Simulation summary

According to GGA-PBEsol, ScMnPt2 (I4/mmm) has a minimum optical phonon frequency ω_min at the Γ point (imaginary modes negative) of 97.43 cm-1. According to MACE-MPA-0 (machine-learned potential), NaLi4NBr2 (R-3m) (remark: without LO-TO splitting) has a highest optical phonon frequency at Γ of 669 cm-1. According to rVV10, CSe (Pnma) has an atomic volume of 25.6 A^3/atom. According to GGA-PBEsol, Ta2W2Co (I4/mmm) (remark: not the ground state) has an E_form of -0.06 eV/atom. According to GGA-PBEsol, CdTl4P4S (R3m) (at 0.5 GPa) has a minimum optical phonon frequency ω_min at the Γ point (imaginary modes negative) of 24.73 cm-1. According to GGA-PBEsol, Na3TaSe2S2 (Fmm2) has a transverse elastic wave velocity in the polycrystal of 1.191 km/s and a ΘD (elastic) of 129.5 K. At the PET-MAD-S 1.6 (machine-learned potential) level, Ga5B3Sb8 (R3m) shows an atomic volume of 24.6 A^3/atom. According to AM05, Ca2LaTaO6 (R-3) has an atomic volume of 14.3 A^3/atom. At the r²SCAN0 level, Cd2Ge2P3Sb (C2) shows a calculated energy band gap of 1.83 eV. According to LDA, NiAg3 (Pm-3m) has a minimum optical phonon frequency ω_min at the Γ point (imaginary modes negative) of 124.3 cm-1. At the vdW-DF-C09 level, β1-Ni3Si shows an atomic volume of 10.4 A^3/atom. According to PBEsol+D3, BaSr4N2Te2 (C2/m) (remark: doubtful: it relaxed to a cell whose proportions differ from the given one's by over 8%) has a direction-averaged hole mass mh (harmonic mean) of 1.346 m0.